Simulation summary

1. cubic V7CrFe8Sb8 (F-43m, no. 216): DFT (r2SCAN) shear modulus 42 GPa, Young's modulus 106 GPa
2. trigonal NiBe3 (P3m1, no. 156): DFT (r2SCAN) shear modulus 138 GPa, Young's modulus 322 GPa
3. hexagonal Ra2PbTiO6 (P6_3/mmc, no. 194): DFT (r2SCAN) shear modulus 66 GPa, Young's modulus 168 GPa
4. monoclinic Sr2Si5N8 (Cc, no. 9): DFT (r2SCAN) shear modulus 101 GPa, Young's modulus 253 GPa
5. monoclinic ordered Cs1.5K0.5HfO3 (P2_1/m, no. 11): DFT (r2SCAN) shear modulus 21 GPa, Young's modulus 54 GPa
6. tetragonal LaAcO2Te (I4mm, no. 107): r2SCAN+rVV10 shear modulus 36 GPa, Young's modulus 93 GPa
7. orthorhombic TaNb2Sn (Cmcm, no. 63): DFT (r2SCAN) shear modulus 58 GPa, Young's modulus 157 GPa
8. cubic Cu3CdO4 (Pm-3n, no. 223): r2SCAN+U shear modulus 52 GPa, Young's modulus 143 GPa
9. orthorhombic Cu2BeO3 (Pmmn, no. 59): r2SCAN+U+rVV10 shear modulus 46 GPa, Young's modulus 124 GPa
10. Lu2IBr5 (R3m): DFT (r2SCAN) shear modulus 2 GPa, Young's modulus 6 GPa
11. rhombohedral In2SbTe (R-3m, no. 166): DFT (r2SCAN) shear modulus 27 GPa, Young's modulus 70 GPa
12. CdZnS2 (I-42d): r2SCAN+rVV10 shear modulus 24 GPa, Young's modulus 65 GPa
13. ZnBe4Te5 (I-4m2): DFT (r2SCAN) shear modulus 38 GPa, Young's modulus 93 GPa
14. monoclinic Fe3O5 (C2/c, no. 15): r2SCAN+U shear modulus 78 GPa, Young's modulus 204 GPa
15. rhombohedral Y2Zn17 (R-3m, no. 166): DFT (r2SCAN) shear modulus 63 GPa, Young's modulus 154 GPa
16. rhombohedral LiZr2RhIrCuSn2 (R3m, no. 160): r2SCAN+rVV10 shear modulus 52 GPa, Young's modulus 140 GPa
17. Mg5Al6O14 (Pmma): DFT (r2SCAN) shear modulus 121 GPa, Young's modulus 298 GPa
18. hexagonal InPb (P6_3/mmc, no. 194): DFT (r2SCAN) shear modulus 6 GPa, Young's modulus 16 GPa
19. monoclinic gold monoselenide (AuSe) (P2_1/c, no. 14): r2SCAN+D4 shear modulus 14 GPa, Young's modulus 38 GPa
20. YTcRu (Cmcm): DFT (r2SCAN) shear modulus 47 GPa, Young's modulus 128 GPa
21. cubic Fe4Co4Al5Si3 (P-43m, no. 215): DFT (r2SCAN) shear modulus 160 GPa, Young's modulus 390 GPa
22. Ba2SnSbO6 (P4/mmm): r2SCAN+rVV10 shear modulus 87 GPa, Young's modulus 218 GPa
23. orthorhombic zirconium pentatelluride (ZrTe5) (Cmcm, no. 63): r2SCAN+D4 shear modulus 11 GPa, Young's modulus 29 GPa [lab value: Young's modulus 110 GPa (orthorhombic, single crystal, 298 K, approximate value, flexural mode, vibrating reed)]
24. monoclinic RbGaTe2 (C2/m, no. 12): r2SCAN+rVV10 shear modulus 8.1 GPa, Young's modulus 20.6 GPa